Simulation summary

NaAg<sub>2</sub>CuTe<sub>2</sub> (C2/m, #12) / r²SCAN / density ρ 6.32 g/cm^3 / ΔE vs. competing phases 43 meV per atom / cohesive energy E<sub>c</sub> 2.87 eV per atom